DFT results

crystal, symmetry, system, theory, calculated band gap Eg [eV]
Nb4Pb3Sr3S16, No. 12, at the lattice parameters of Ba3Pb3Nb4S16, PBE, 1.65